Computed values

BEEF-vdW gives Cd substituting for Mg (CdMg) in Mg2HfPd9 (space group No. 123) (1 out of 4) a density of states within about 0.4 eV of the Fermi level of 0.798 states/eV per atom.